Task: estimate the ωB97M-V/SMD//B3LYP-D4 with 12 explicit outer waters result for [GaCl2(OH)(H2O)2](aq) (trigonal bipyramid, spin singlet).
Answer: Σq_IAO(outer H2O) 0.19 e